Computed values

At the HSE06 ΔSCF on r²SCAN geometries level, a Zn atom (with a share of the trapped electrons; neighbours O at 2.02, 2.05 and 2.08 Å; nearest metal Ga at 2.53 Å; 1.82 Å from the defect) at an O vacancy (charge 0; the missing O was bonded to 1 In, 1 Ga and 2 Zn; nearest metals Ga at 1.5 Å, Zn at 1.8 Å, In at 2.3 Å, Zn at 2.6 Å and Ga at 3.4 Å) in amorphous InGaZnO4 (cooled at 270 K/ps) (remark: not checked against measurements; a learned potential made the glass; the structure isn't a minimum in HSE06; includes a lasting rearrangement of the glass) shows a ΔBE(Zn 2p) relative to the Zn mean in the defect-free film of -0.32 eV.